formula, case, functional, Eckart tunneling factor at the highest transition state (100 °C), Eckart tunneling factor at the highest transition state (200 °C), Eckart tunneling factor at the highest transition state (300 °C), Eckart tunneling factor at the highest transition state (400 °C)
gas-phase reaction MoO2Br2 + cyclo[OSiH2OSiH2OSiH2] → MoO2(OSiH2OSiH2OSiH2Br)Br, second reactant: a molecular model of a siloxane ring of three Si; surface modeled: silica, ωB97M-V//ωB97X-D3(BJ), 1, 1, 1, 1
the gas-phase ligand exchange WCl6 + AlI3 → WCl5I + AlClI2, -, ωB97M-V//ωB97X-D3(BJ), 1, 1, 1, 1